When a (10-11)-oriented trigonal Be2MgN2 surface in P-3m1 (13.6 Å film) is calculated with PBEsol+D3 (remark: doubtful: it includes the strain energy of another functional's geometry), the surface energy per unit area is 2.0 J/m2.